At the r2SCAN level, a Hf_{Nb} center in tetragonal Nb2MoZn intermetallic [P4/mmm, #123] (on 1 of 16 sublattice sites) shows a substitution energy of -0.31 eV.
At the PBEsol level, the (100) surface of CrB-type NbB [Cmcm] (6.6 Å film) shows an E_surf of 4.15 J/m^2.
According to TM, monoclinic zirconium tungsten molybdenum nitride ZrWMoN2 [Cc, #9] (remark: doubtful: it includes the strain energy of another functional's geometry) has a formation enthalpy of -0.71 eV per atom.
At the sX-LDA level, a (010)-oriented orthorhombic GaAl2B2N5 surface [Imm2, #44] (t_film = 7.1 Å) shows an electron affinity χ of 2.38 eV.
According to HSE06, an In_{Sc} center in trigonal RbScGeBr6 [P312, #149] (on 1 of 6 sublattice sites) has a calculated maximum gap around the Fermi energy of 3.340 eV and a calculated E_gap (HOMO-LUMO) of 3.340 eV.
According to r2SCAN+D3(BJ), an atomically thin sheet of monoclinic titanium molybdenum sulfide TiMoS4 [Cm, #8] (number of layers: 1) has a formation enthalpy of -1.11 eV per atom.
At the HSE06 level, the (11-20) surface of rhombohedral CoCu2Al intermetallic [R3m, #160] (t_film = 5.2 Å) (remark: doubtful) shows a work function φ of 4.25 eV.
At the r2SCAN+SOC level, a neutral V_{Zr} center (4-fold site) in orthorhombic zirconium gallium carbide Zr4GaC2 [Cmcm, #63] (vs. pure elements, 42 atoms/cell) (remark: doubtful: it includes the strain energy of another functional's geometry) shows a defect formation energy of 6.28 eV.
According to PET-OMat-S (machine-learned potential), a neutral V_{Pt} center (site 2 of 5) in tetragonal NbMnPt14 intermetallic [P4/mmm, #123] (vs. pure elements, 32 atoms/cell) has a defect formation energy of 0.71 eV.
According to HSE06, the (010) surface of KTl2Br3 [Immm] (9.8 Å film) has an electron affinity χ of 2.03 eV.
At the optPBE-vdW level, monoclinic Ag2Ga2SO3 [C2, #5] (remark: doubtful: it includes the strain energy of another functional's geometry) shows a formation enthalpy of -1.12 eV per atom.
According to sX-LDA, a (110)-oriented tetragonal Al2SbBi surface [I-42d, #122] (t_film = 4.4 Å) has an electron affinity χ of 3.72 eV.
At the HSE06 level, the (100) surface of tetragonal ZrIn2Ga intermetallic [I4/mmm, #139] (t_film = 6.1 Å) shows a work function φ of 4.18 eV.
At the HSE06 level, a neutral Al_{i} center in cubic vanadium aluminum selenide V4AlSe8 [F-43m, #216] (vs. pure elements, 26 atoms/cell) (remark: doubtful: it includes the strain energy of another functional's geometry) shows a defect formation energy of -1.78 eV.
At the HSE06 level, a neutral Ba vacancy (14-fold site) in Ba5Ge2Bi [I4/mcm] (32-atom cell, from the pure elements) (remark: doubtful: it includes the strain energy of another functional's geometry) shows a defect formation energy of 0.48 eV.
At the AM05 level, a neutral Sr vacancy in Sr2PdNi3Sn4 [P-4m2] (30-atom cell, from the pure elements) (remark: doubtful: it includes the strain energy of another functional's geometry) shows a defect formation energy of 3.91 eV.